Formula & Symmetry & System & Method & Remark & Conduction band minimum below the vacuum level [eV] & observed \\
\hline
phenacite-type Ge3N4 & - & (0001) surface, 4.6 Å thick & HSE06@PBE & - & 5.46 & - \\
InAlO3 & P63/mmc, no. 194 & (10-10) surface, 11.3 Å thick & HSE06@PBE & - & 3.89 & - \\
cubic GaN & - & (110) surface, 4.8 Å thick & r²SCAN & - & 4.13 & GaN (wurtzite, P63mc): electron affinity = 4.1 eV (298 K) \\
Mo2S3Te & - & two-dimensional (2D) nanosheet & PBE0@PBE & doubtful & 2.85 & - \\
In2AlPAs2 & Cm, no. 8 & (010) surface, 6.2 Å thick & PBE+D3(BJ) & - & 4.70 & - \\
InGaAlAs3 & - & (010) film, about 10 Å thick ({100} on the underlying tetragonal axes), with Sb for the outermost As & PBE+D3 & - & 4.08 & - \\
Bi5SbTe9 & Cm, no. 8 & two-dimensional (2D) nanosheet, 2-layer stack & HSE06@PBE & - & 4.21 & - \\
CdI2-type PtO2 & - & two-dimensional (2D) nanosheet, 2-layer stack & r²SCAN & - & 5.46 & - \\
LiBC5 & Amm2 & (010) surface, 15.3 Å film & PBEsol+D3(BJ) & - & 5.00 & - \\
monoclinic LaTaO4 & - & (001) surface, 3.8 Å thick & GGA-PBE & - & 1.63 & - \\
HgTe & - & (110)-oriented film, slab thickness of about 7 Å & DFT-LDA & - & 4.44 & - \\
InAl4P3As2 & Imm2 & (100) surface, 8.0 Å film & r²SCAN & - & 4.20 & - \\
chlorargyrite (AgCl) & - & (001) surface, 8.2 Å thick & GGA-PBEsol & - & 4.43 & AgCl (Fm-3m): electron affinity = 3 eV \\
GaAlO3 & R3c, no. 161 & (11-20) surface, 4.9 Å thick & GGA-PBEsol & - & 4.80 & - \\
BaSrCl4 & P4/mmm, no. 123 & (101) surface, 8.2 Å thick & HSE06@PBE & - & 1.55 & - \\
InGaS2 & R3m, no. 160 & two-dimensional (2D) nanosheet, 4-layer stack & PBE+D3(BJ) & doubtful & 5.36 & - \\
HfZrS4 & C2/m, no. 12 & two-dimensional (2D) nanosheet, 2-layer stack & HSE06@PBE & - & 4.91 & - \\
Mn2NiPtCl8 & - & sheet & revPBE & not the ground state & 5.76 & - \\
Cd3SSeTe & Cm, no. 8 & (010) surface, 8.8 Å thick & DFT-LDA & - & 4.59 & - \\
Cd2SSe & P63mc, no. 186 & (10-10) surface, 7.3 Å thick & r²SCAN & - & 4.45 & - \\
HgZnSSe & P3m1, no. 156 & (11-20) surface, 10.1 Å thick & r2SCAN+D4 & - & 4.33 & - \\
Sc4SeS5 & - & two-dimensional (2D) nanosheet & optB88-vdW & doubtful & 5.46 & - \\
Ga2TeSe & P-3m1, no. 164 & two-dimensional (2D) nanosheet, 3-layer stack & PBE0@PBE & doubtful & 3.41 & - \\
RbLaF4 & R-3m, no. 166 & (11-20) surface, 8.3 Å thick & DFT-LDA & - & 1.35 & - \\
Bi2OSe2 & - & neutral Se vacancy (4-fold site) in a sheet, 20-atom cell & PW91 & doubtful & 4.51 & - \\
epsilon-FeSi & P213, no. 198 & (001) surface, 4.4 Å thick & GGA-PBE & doubtful & 4.57 & - \\
ZrSiC2 & P63mc, no. 186 & (10-10) surface, 14.2 Å thick & GGA-PBEsol & - & 3.00 & - \\
In3GaN4 & Cm, no. 8 & (010) surface, 7.0 Å thick & PBEsol+D3(BJ) & - & 4.68 & - \\
ScZnAlO4 & R3m, no. 160 & (11-20) surface, 8.1 Å thick & GGA-PBEsol & - & 2.47 & - \\
In4P2AsSb & Cm & (010) surface, 10.9 Å film & r²SCAN & - & 4.12 & - \\
wurtzite MgTe & P63mc, no. 186 & (10-10) surface, 7.9 Å thick & LAK & - & 2.92 & - \\
Ga2AlAs2Sb & Cm, no. 8 & (010) surface, 8.4 Å thick & HSE & - & 3.72 & - \\